compound	symmetry	theory	result
GdRhCl6	C2	r2SCAN+rVV10	hole effective mass at 4° from the c axis 1.8 mₑ; m* of holes at 4° from the normal to (100) 2.5 mₑ; effective mass of holes in the b direction 36 mₑ
SeF	P1	r2SCAN+rVV10	m* of holes at 17° from the normal to (100) 0.71 mₑ; effective mass of holes at 5° to the b-axis 1.2 mₑ; effective mass of holes at 3° to the ab-plane normal 17 mₑ